Computed values

At the PBEsol level, ordered TaW0.5Mo0.5P2 [Pmm2, orthorhombic] (uniaxially strained by +1% along [100], zero transverse strain) shows a density of states within about 0.2 eV of the Fermi level of 0.436 states/eV per atom, an energy relative to the unstrained cell of 1.447 meV/atom and a uniaxial stress, positive in tension of 3.185 GPa.

According to PBEsol, Ti2HfCN2 [I4/mmm, tetragonal] (-3% uniaxial strain parallel to [001]) has a density of states within about 0.2 eV of the Fermi level of 0.345 states/eV per atom, an energy relative to the unstrained cell of 19.61 meV/atom and a uniaxial stress, positive in tension of -21.50 GPa.

At the LDA level, PbMgSe2 [P-6m2, hexagonal] (remark: doubtful) shows a density of states within about 0.2 eV of the Fermi level of 0.121 states/eV per atom.

According to PBEsol, FeCoB2 [I-4m2, tetragonal] (-0.5% uniaxial strain parallel to [100]) has a density of states within about 0.2 eV of the Fermi level of 0.564 states/eV per atom, a spin polarisation near the Fermi level of -42.88 %, a largest spin moment on one atom of 1.469 μB, an energy relative to the unstrained cell of 0.180 meV/atom and a uniaxial stress, positive in tension of -1.567 GPa.

According to r2SCAN, NbN [Fm-3m] has a density of states within about 0.2 eV of the Fermi level of 0.433 states/eV per atom and a mean Fermi velocity of 8.980 10⁵ m/s.

According to LDA, NiFe [Pm-3m] has a density of states within about 0.2 eV of the Fermi level of 1.570 states/eV per atom, a spin polarisation near the Fermi level of -83.58 % and a largest spin moment on one atom of 2.623 μB. Measurements on Fe0.5Ni0.5 (alloy, Fm-3m) find an ordered moment of 2.6 μB (for Fe, neutron diffraction and magnetometry).

According to PBE+D3(BJ), Ti3O4Te2 [P-3m1, trigonal] has a density of states within about 0.2 eV of the Fermi level of 0.538 states/eV per atom.

At the PBE level, GeBiInSe4 [I-4m2, tetragonal] shows a density of states within about 0.2 eV of the Fermi level of 0.201 states/eV per atom.

At the PBE level, HfTaNbN3 [Imm2, orthorhombic] (uniaxially strained by +3.6% along [001], zero transverse strain) shows a density of states within about 0.2 eV of the Fermi level of 0.288 states/eV per atom, an energy relative to the unstrained cell of 16.53 meV/atom and a uniaxial stress, positive in tension of 12.83 GPa.

At the PBEsol level, FeNi5 [P-3m1] (at 6 GPa) shows a density of states within about 0.2 eV of the Fermi level of 1.350 states/eV per atom, a spin polarisation near the Fermi level of -73.99 % and a largest spin moment on one atom of 2.522 μB.

At the WC level, SnPtTe4 [P-3m1] shows a density of states within about 0.2 eV of the Fermi level of 0.463 states/eV per atom.

At the PBEsol level, MnFePdPt [Pmm2] (remark: not the ground state) shows a density of states within about 0.2 eV of the Fermi level of 0.873 states/eV per atom, a mean Fermi velocity of 3.352 10⁵ m/s, a spin polarisation near the Fermi level of -39.47 % and a largest spin moment on one atom of 3.439 μB.

According to PBEsol, ZnNiSb2 [P-3m1] (on the lattice of AuNiSb2) has a density of states within about 0.2 eV of the Fermi level of 0.430 states/eV per atom and a mean Fermi velocity of 5.999 10⁵ m/s.

At the WC level, TaAg3 [Pm-3m] shows a density of states within about 0.2 eV of the Fermi level of 1.851 states/eV per atom and a mean Fermi velocity of 2.178 10⁵ m/s.

At the LAK level, PtPd3Ge2Si2 [Pm, monoclinic] shows a density of states within about 0.2 eV of the Fermi level of 0.230 states/eV per atom.

According to r2SCAN+rVV10, Rb4CuBiBr3 [P-6m2, hexagonal] has a density of states within about 0.2 eV of the Fermi level of 0.295 states/eV per atom.